Calculated properties

Compound	Case	Functional	Remark	⁴⁷Ti QCC [MHz]
rutile titania	Rh on the Ti site, charge +1, spin 1, about Cs symmetry, nucleus: Ti with 6 O at 1.82 to 2.16 Å, 3.66 Å from the atom with the most spin, mean of 2 alike	DD-PBE0 on HSE06 geometries	not checked against measurements	-25.4